{"compound": "B10Ba2O17", "space_group": "#2", "method": "HSE", "remark": "it relaxed far from the starting structure", "energy of formation [eV per atom]": -2.69}